{"formula": "Ba₂Nb₂O₇", "sg": "Ima2", "xc": "PBEsol", "E_form [eV atom⁻¹]": -2.9}
{"formula": "SiSeS", "sg": "I212121", "xc": "r²SCAN", "E_form [eV atom⁻¹]": -0.6}
{"formula": "LaPdSn₃", "sg": "I4mm", "xc": "r2SCAN+rVV10", "E_form [eV atom⁻¹]": -0.7}
{"formula": "AgCuI₂", "sg": "P4̄m2", "xc": "r2SCAN+D4", "E_form [eV atom⁻¹]": -0.2}
{"formula": "LiAuI₂", "sg": "I4̄2m", "xc": "r2SCAN+rVV10", "E_form [eV atom⁻¹]": -0.7}
{"formula": "La₃AgGeO₇", "sg": "P6₃", "xc": "r²SCAN", "E_form [eV atom⁻¹]": -2.8}
{"formula": "NaCaAl₄", "sg": "F4̄3m", "xc": "PBEsol", "E_form [eV atom⁻¹]": -0.1}
{"formula": "KNi₂Te₂", "sg": "I4/mmm", "xc": "r²SCAN", "E_form [eV atom⁻¹]": -0.5}
{"formula": "Sr₂GaSnN", "sg": "P2₁/m", "xc": "r2SCAN+rVV10", "E_form [eV atom⁻¹]": -0.8}
{"formula": "CuIn₅Te₈", "sg": "P4̄2m", "xc": "r2SCAN+rVV10", "E_form [eV atom⁻¹]": -0.4}
{"formula": "Cs₂SnGeBr₆", "sg": "P2₁/m", "xc": "r2SCAN+rVV10", "E_form [eV atom⁻¹]": -1.3}
{"formula": "LiMgF₃", "sg": "P2₁/c", "xc": "PBEsol", "E_form [eV atom⁻¹]": -3.3}